Calculated properties

Sc6AgTe2 (P-62m), neutral antisite silver on the tellurium sublattice (Ag_Te), 27-site supercell, all Δμ = 0 relative to the elemental phases
functional: MACE-MPA-0 (machine-learned potential)
E_f: 2.25 eV

(101) Hg2SiS4 surface (I-42m), 15.1-Å-thick slab
functional: HSE06
calculated band-gap energy: 2.46 eV

1T'-WTe2 (P21/m), sheet, 2 layers
functional: r2SCAN+D3(BJ)
density of electronic states g(E) within roughly 0.2 eV on either side of the Fermi level: 0.147 states/eV per atom

Sr3CaRh8 (Cm), neutral rhodium vacancy (V_Rh) (site 2 of 4), 36-site supercell, all Δμ = 0 relative to the elemental phases
functional: HSE06
remark: doubtful: it includes the strain energy of another functional's geometry
E_f: 1.12 eV

Sn2Si7C (R3m), (11-20) surface, 5.8 Å film
functional: SOGGA
remark: doubtful: it includes the strain energy of another functional's geometry
surface formation energy: 1.15 J/m²

(10-10) NiZn2Al6 surface (P-62m), 11.9-Å-thick slab
functional: HSE06
density of electronic states g(E) within roughly 0.2 eV on either side of the Fermi level: 0.272 states/eV per atom

HgSbTeI (Cm), (010) surface, 10.6 Å film
functional: PBEsol
ionisation energy: 4.89 eV

Ti7AgC8 (Fmmm), two solute atoms near each other
functional: SCAN+rVV10
remark: doubtful: it includes the strain energy of another functional's geometry
pair binding energy (negative = bound): -0.074 eV

(001) TaGe surface (P213), 7.6-Å-thick slab
functional: PBEsol
surface formation energy: 2.14 J/m²

(110) Hf3ZnO surface (Cmcm), 9.6-Å-thick slab
functional: r2SCAN+D3(BJ)-ATM
density of electronic states g(E) within roughly 0.2 eV on either side of the Fermi level: 0.836 states/eV per atom

Ta3Al2C (P4132), Si substituting for C, 1 in 4
functional: WC
calculated HOMO-LUMO energy gap ΔEHL: 0.000 eV

TaNbSe8 (P422), (100) surface, 17.6 Å film
functional: PBEsol
density of electronic states g(E) within roughly 0.2 eV on either side of the Fermi level: 0.292 states/eV per atom

(100) RuGeSi surface (P4/nmm), 10.2-Å-thick slab
functional: MS2
workfunction: 4.84 eV

(11-20) FrLuS2 surface (R-3m), 6.0-Å-thick slab
functional: r²SCAN
ionisation energy: 3.93 eV

W2IrRh, (110)-oriented film, approximately 8 Å thick
functional: PBEsol+DMFT
largest long-lived d-shell local moment in the paramagnetic state: 0.080 Bohr magnetons
largest instantaneous d-shell moment m_inst: 1.263 Bohr magnetons
quasiparticle mass enhancement factor m*/mb: 1.029

Pt4CuSn (C2/m), (100) surface, 8.8 Å film
functional: HSE03+SOC
remark: doubtful: it includes the strain energy of another functional's geometry
surface formation energy: 1.41 J/m²

SrThBr6 (Pmma), atomically thin sheet, layer number N = 1
functional: r2SCAN+D3(BJ)
E_f: -2.30 eV atom⁻¹

(10-10) ScAu5 surface (P-62m), 13.0-Å-thick slab
functional: r²SCAN
surface formation energy: 1.03 J/m²

(001) MgZrSb surface (I4/mmm), 7.4-Å-thick slab
functional: PBEsol
workfunction: 3.53 eV

(10-10) Hf3Rh2NiGa3 surface (P-62m), 12.3-Å-thick slab
functional: SOGGA
density of electronic states g(E) within roughly 0.2 eV on either side of the Fermi level: 0.643 states/eV per atom

MoSn4S10 (C2/m)
functional: rVV10
E_f: -0.50 eV atom⁻¹

MoTlOCl4 (C2), sheet, 1 layer
functional: LDA
remark: doubtful
maximum spin magnetic moment on a single atom: 0.671 Bohr magnetons

(110) VCr2Mn surface (F-43m), 6.0-Å-thick slab
functional: r²SCAN
remark: doubtful
calculated band-gap energy: 0.00 eV

(110) Mn2FePdNi2 surface (P4mm), 5.8-Å-thick slab
functional: PBEsol
surface formation energy: 2.10 J/m²